| compound | space group | theory | result |
|---|---|---|---|
| Al₂MnCoBa₂F₁₄ | C2/c | r2SCAN+U | energy separation to the next valence band of the same spin 0.00 eV; separation of the valence-band edges of the two spin channels 0.94 eV |
| VCoRb₂S₄ | Fddd | r2SCAN+rVV10 | energy separation to the next valence band of the same spin 0.00 eV |
| Cr₂NiK₂Se₆ | C2/m | DFT (r2SCAN) | energy separation to the next valence band of the same spin 0.00 eV |
| TlUOBr4 | C2/m | r2SCAN+rVV10 | energy separation to the next valence band of the same spin 0.41 eV |